At the r2SCAN meta-GGA level, monoclinic Ca2Li3Se6U (C2/m, monoclinic) shows a vibrational free energy (50 K) of 27 meV/atom, a vibrational free energy (100 K) of 23 meV/atom, a vibrational free energy (200 K) of 2 meV/atom, a vibrational free energy (298 K) of -30 meV/atom, a vibrational free energy (600 K) of -172 meV/atom and a vibrational free energy (1000 K) of -420 meV/atom.
According to r2SCAN+rVV10, ZnGa2TeSe3 (P1) has a vibrational free energy (50 K) of 27 meV/atom, a vibrational free energy (100 K) of 22 meV/atom, a vibrational free energy (200 K) of 0.0 meV/atom, a vibrational free energy (298 K) of -33 meV/atom, a vibrational free energy (600 K) of -177 meV/atom and a vibrational free energy (1000 K) of -429 meV/atom.